Simulation summary

amorphous Ga-Zn oxide (Ga:Zn = 1:1), O atom (neighbours Ga at 1.82 Å (which has 3 O), Ga at 1.83 Å (4 O), Zn at 1.96 Å (4 O); 3.1 Å from the defect) at an O vacancy (charge +1; the missing O was bonded to 2 Ga and 1 Zn; nearest metals Ga at 1.9 Å, Ga at 1.9 Å, Ga at 3.5 Å, Ga at 3.6 Å and Zn at 3.6 Å) by r2SCAN (remark: not checked against measurements; a learned potential made the glass; the structure isn't a minimum in HSE06; this form is never the stable one in HSE06) -> oxygen-17 isotropic hyperfine coupling (HFC) -33.8 MHz, principal ¹⁷O HFCC (smallest in magnitude) -22.7 MHz, oxygen-17 principal hyperfine parameter A of intermediate magnitude -23.1 MHz, oxygen-17 principal hyperfine parameter A of largest magnitude -55.7 MHz
amorphous form of InGaZnO4, O atom (neighbours Ga at 1.85 Å (which has 4 O), In at 2.18 Å (6 O), In at 2.26 Å (6 O), In at 2.64 Å (4 O); 2.97 Å from the defect) at an O vacancy (charge +1; the missing O was bonded to 2 In and 1 Ga; nearest metals In at 1.9 Å, In at 2.0 Å, Ga at 2.6 Å, Ga at 2.7 Å and In at 3.5 Å) by r2SCAN (remark: not checked against measurements; a learned potential made the glass) -> oxygen-17 isotropic hyperfine coupling (HFC) -38.1 MHz, principal ¹⁷O HFCC (smallest in magnitude) -30.7 MHz, oxygen-17 principal hyperfine parameter A of intermediate magnitude -30.9 MHz, oxygen-17 principal hyperfine parameter A of largest magnitude -52.6 MHz
amorphous In-Ga-Zn oxide (In:Ga:Zn = 2:3:1), O atom (neighbours Zn at 1.95 Å (which has 4 O), In at 2.11 Å (5 O), In at 2.15 Å (5 O), In at 2.22 Å (6 O); 3.22 Å from the defect) at an O vacancy (charge +1; the missing O was bonded to 2 In, 1 Ga and 1 Zn; nearest metals In at 1.9 Å, Zn at 2.2 Å, In at 2.4 Å, Ga at 2.6 Å and Ga at 3.7 Å) by r2SCAN (remark: not checked against measurements; a learned potential made the glass; it may ionize in a larger cell; this form is never the stable one in HSE06) -> oxygen-17 isotropic hyperfine coupling (HFC) -53.3 MHz, principal ¹⁷O HFCC (smallest in magnitude) -44.9 MHz, oxygen-17 principal hyperfine parameter A of intermediate magnitude -45.2 MHz, oxygen-17 principal hyperfine parameter A of largest magnitude -69.9 MHz
amorphous mixed oxide of indium, gallium and zinc in the atomic proportions 1:3:2, O atom (neighbours Ga at 1.79 Å (which has 4 O), Ga at 1.83 Å (3 O), Zn at 2.46 Å (5 O); 3.4 Å from the defect) at an O vacancy (charge +1; the missing O was bonded to 2 Ga and 1 Zn; nearest metals Ga at 1.8 Å, Ga at 1.9 Å, Zn at 2.7 Å, Ga at 3.5 Å and Zn at 3.6 Å) by LAK on r2SCAN geometries (remark: not checked against measurements; a learned potential made the glass; this form is never the stable one in HSE06) -> oxygen-17 isotropic hyperfine coupling (HFC) -21.8 MHz, principal ¹⁷O HFCC (smallest in magnitude) -9.8 MHz, oxygen-17 principal hyperfine parameter A of intermediate magnitude -10.3 MHz, oxygen-17 principal hyperfine parameter A of largest magnitude -45.3 MHz